Compound, Symmetry, Case, Functional, Remark, Result
(100) Ni2 Pt1 Ti2 surface, "P4/mbm, #127", 6.7 Å slab, r2SCAN, -, work function 3.85 eV
Ga2 Rh2 Y1, -, "(100) slab, around 8 Å in thickness, indices relative to the ordered structure's axes", HSE06, -, work function 3.92 eV
(110) Al1 Co1 Cu3 surface, "I4mm, #107", 7.5 Å slab, HSE06, doubtful: it includes the strain energy of another functional's geometry, surface energy 1.23 J/m2
Mg4In4Sn, I4/mmm, "(001) surface, 8.8 Å film", r²SCAN+SOC, -, surface energy 0.60 J/m2
S4 Sn1 Te1, "Pmn2_1, #31", "freestanding sheet, 3 layers thick", rVV10, -, electron effective mass 0.22 m_e
Ti2CoNiGe2, Pmc21, -, PET-OMat-S (machine-learned potential), -, volume 13.9 Å³/atom
Cd2HgSeTe2, Cmc21, "(010) surface, 3.9 Å film", PBEsol+D3, -, ionization potential 5.44 eV
(11-20) ordered LiMg0.5Zn0.5N surface, "R3m, #160", 6.9 Å slab, SCAN+rVV10, -, theoretical band gap 1.08 eV